Computed values

The reaction Si-H* + MoOCl4 → Si-(MoOCl4·H)* on H/Si(100)-(2×1) at one H per dimer atom (1.18 nm² cell) was studied in r²SCAN+rVV10, where its H–Mo separation at the saddle point for the bond that forms equals 1.86 Å, its O–Si separation at the saddle point for the bond that forms equals 1.74 Å, its d_TS(Si–H) of the bond cleaved in the reaction equals 1.67 Å and its lower bound on the magnitude of the imaginary vibrational frequency at the transition state equals 63 cm^-1.